Task: estimate the PET-OMat-S (machine-learned potential) result for Mo2ZnN (space group P63/mmc).
Answer: volume 12.8 Å³/atom

Q: What does PBEsol give for Ta4IrCd3 (space group Pmmm)?
A: The elastic Debye temperature is 266.0 K.